| Formula | Symmetry | Method | Cell volume per atom [Å3/atom] |
|---|---|---|---|
| orthorhombic Tl2O2ClBr | Pmm2 | HSE06+D3 | 22.3 |